DFT results

## the reaction TaI5* + Al* → TaI4* + AlI* on Al-terminated Al3Ta(110) precovered with 17.2 Al per nm², 1.4 nm² cell
RPBE//rev-vdW-DF2 results
remark: the surface itself rearranges; close to its periodic image, so may depend on the cell's size; the barrier may be too low, as DFT didn't follow the whole path; a lower minimum lies just before the saddle; DFT didn't follow the whole path
activation barrier from reactants adsorbed at infinite separation: 0.34 eV

## reaction Ti(CH3CH(CH3)O)4* + H* → Ti(CH3CH(CH3)O)3* + CH3CH(CH3)OH* on Si/Ti-terminated Ti5Si3(0001)
r²SCAN+rVV10//rev-vdW-DF2 results
remark: the same calculation in rev-vdW-DF2 missed its lab check; run without spin, with rev-vdW-DF2's change with spin added; the program warned about an electronic state; the saddle is only one stage's, and another may be higher; a much lower path may exist; DFT didn't follow the whole path
activation barrier from reactants adsorbed at infinite separation: 2.95 eV

## the reaction MoCp(CO)2(NO)* + O* → Mo(CO)2(NO)* + cyclo[CH(O)CHCHCHCH]* on Mo(321) precovered with 10.8 O per nm², 1.67 nm² cell
r²SCAN+rVV10//rev-vdW-DF2 results
remark: the same calculation in rev-vdW-DF2 missed its lab check on clean surfaces' barriers; the surface itself rearranges; the layer rearranges into a higher form than its reference, and a lower one may exist; only an estimate, as no saddle converged
activation barrier from reactants adsorbed at infinite separation: 5.97 eV

## H₂(ads) + Cl(ads) → HCl(ads) + H(ads) on Hf/N-terminated HfN(100)
optB88-vdW//rev-vdW-DF2 results
remark: the same calculation in rev-vdW-DF2 missed its lab check; freeing the products takes more than this barrier; the path's real top is probably higher; probably too high; only an estimate, as no saddle converged; a reactant or product has no intact minimum
activation barrier from reactants adsorbed at infinite separation: 1.89 eV

## the reaction RhF6* + Zn* → RhF5* + ZnF* on Rh(111) precovered with 15.9 Zn per nm², 1.01 nm² cell
r²SCAN+rVV10//rev-vdW-DF2 results
remark: the same calculation in rev-vdW-DF2 missed its lab check on clean surfaces' barriers; it may split as it lands; the barrier may be too low, as DFT didn't follow the whole path; a lower minimum lies just before the saddle; DFT didn't follow the whole path; the slab's lower magnetic state isn't used; the top lies below the separated reactants or products
activation barrier from reactants adsorbed at infinite separation: -0.18 eV

## the reaction NH3* + F* → NH2* + HF* on Ir(211) precovered with 12.8 F per nm², 1.09 nm² cell
optB88-vdW//rev-vdW-DF2 results
remark: the same calculation in rev-vdW-DF2 missed its lab check on clean surfaces' barriers; the layer rearranges into a higher form than its reference, and a lower one may exist
activation barrier from reactants adsorbed at infinite separation: 1.30 eV

## reaction RuCl4* + Si* → RuCl3* + SiCl* on Ru/Si-terminated CsCl-type RuSi(110) precovered with 14.4 Si per nm², 0.97 nm² cell
RPBE//rev-vdW-DF2 results
remark: the surface itself rearranges; an adsorbed state may be short-lived; only an estimate, as no saddle converged
activation barrier from reactants adsorbed at infinite separation: 2.22 eV

## ALD surface step RuF₅* + H* → RuF₄* + HF* on Ru(0001) with 11.8 nm⁻² of preadsorbed H, 1.02 nm² cell
RPBE//rev-vdW-DF2 results
remark: only an estimate, as no saddle converged
activation barrier from reactants adsorbed at infinite separation: 1.75 eV

## reaction Pt(CH3)2(cod)* + O* → Pt(CH2)(CH3)(cod)* + OH* on Pt(111), cod: 1,5-cyclooctadiene
optB88-vdW//rev-vdW-DF2 results
remark: the same calculation in rev-vdW-DF2 missed its lab check; a lower path, on which other bonds change too, may exist; a much lower path may exist
activation barrier from reactants adsorbed at infinite separation: 1.61 eV

## the reaction Ni(tmeda)Cl2* + Al(CH3)2* → Ni(tmeda)Cl* + Al(CH3)2Cl* on Al-terminated Ni2Al3(10-11), tmeda: tetramethylethylenediamine
RPBE//rev-vdW-DF2 results
remark: a lower path, on which other bonds change too, may exist; a much lower path may exist
activation barrier from reactants adsorbed at infinite separation: 1.25 eV

## the reaction SiBr* + H* → HBr* + Si* on Mo/Si-terminated tetragonal MoSi2(110)
optB88-vdW//rev-vdW-DF2 results
remark: the same calculation in rev-vdW-DF2 missed its lab check; the path's real top is probably higher; only an estimate, as no saddle converged
activation barrier from reactants adsorbed at infinite separation: 1.23 eV

## the reaction WH2Cp2* + H* → WH2(Cp)* + CpH* on W(110)
RPBE//rev-vdW-DF2 results
remark: an adsorbate's ring lies on the surface, and has nearly left its metal; the saddle is only one stage's, and another may be higher; the barrier may be far too high, as the path may not begin at the reactant's lowest pose; DFT didn't follow the whole path
activation barrier from reactants adsorbed at infinite separation: 1.19 eV

## elementary step NH₃(ads) + I(ads) → NH₂(ads) + HI(ads) on ScSi(010) (Sc/Si termination, axes c < a < b)
RPBE//rev-vdW-DF2 results
remark: a lower path, on which other bonds change too, may exist
activation barrier from reactants adsorbed at infinite separation: 2.26 eV

## reaction MoH2Cp2* + H* → MoHCp2* + H2* on Si-terminated Mo5Si3(110)
r²SCAN+rVV10//rev-vdW-DF2 results
remark: the same calculation in rev-vdW-DF2 missed its lab check; a lower path, on which other bonds change too, may exist
activation barrier from reactants adsorbed at infinite separation: 1.84 eV

## reaction Al(CH3CH(CH2)CH3)3I* + ZrI3* → Al(CH3CH(CH2)CH3)2I* + Zr(CH3CH(CH2)CH3)I3* on Al-terminated D023-ZrAl3(110)
r²SCAN+rVV10//rev-vdW-DF2 results
remark: the same calculation in rev-vdW-DF2 missed its lab check; an adsorbate has partly split
activation barrier from reactants adsorbed at infinite separation: 1.15 eV

## surface step Al(CH₃)₂Cl* + RuF₅* → Al(CH₃)₂ClF* + RuF₄* on the Al/Ru-terminated (110) face of RuAl
optB88-vdW//rev-vdW-DF2 results
remark: the same calculation in rev-vdW-DF2 missed its lab check; the path may rise further; only an estimate, as no saddle converged; further bonds break past the saddle
activation barrier from reactants adsorbed at infinite separation: 0.34 eV